Computed values

Crystal	Case	Functional	Remark	Result
a-SiO2 surface with OH coverage of 4.1 nm⁻²	etch step (*O)Si(OH)3 + H2O(g) + H2O(g) → *OH + H2O(g) + Si(OH)4(g) (H2O breaking the last Si-O back bond, with a second H2O as the proton's relay; once the site has reacted with 2 H2O), Si site, reactant r(Si-O) = 1.61, 1.61, 1.63, 1.65 Å, rupture of the 1.63 Å bond, A_cell = 1.45 nm²	transition-state theory on HSE06-D3(BJ)//r²SCAN+rVV10 with a CCSD(T) cluster correction	r2SCAN+rVV10 missed its lab check on barriers; a higher saddle may lie on the way; one patch of a glass that a learned potential made; one site of one small amorphous model; the products lie above the transition state; the surface is metastable, as it has a lower form	log₁₀ of the surface reaction rate constant k (s⁻¹) from the adsorbed state at 25 °C -19.4; log₁₀ of the surface reaction rate constant k (s⁻¹) from the adsorbed state at 250 °C -6.7; log₁₀ of the surface reaction rate constant k (s⁻¹) from the adsorbed state at 600 °C -0.1
(001)-(2×1) surface of Si, clean away from the reaction site	reaction F* + H* → HF(g) (recombinative desorption) at the two atoms of one dimer (Ge-F and Ge-H), 2.36 nm² surface cell	transition-state theory on RPBE//r²SCAN+rVV10	r2SCAN+rVV10 missed its lab check on barriers	log10[k(400 °C)/s⁻¹] 1.8; log10[k(600 °C)/s⁻¹] 4.4; log10[k(800 °C)/s⁻¹] 6.1; log10[k(1000 °C)/s⁻¹] 7.2
Si(110)-Cl surface	reaction GeH2(g) + Cl* → GeH2Cl* (insertion in a surface bond) at a surface Si atom, 1.25 nm² surface cell	transition-state theory on rev-vdW-DF2//r²SCAN+rVV10	not checked against measurements; includes the strain of a crowded layer	log10 k (s⁻¹) for barrier crossing from the adsorbed state, 800 °C 8.4; log10 k (s⁻¹) for barrier crossing from the adsorbed state, 1000 °C 8.7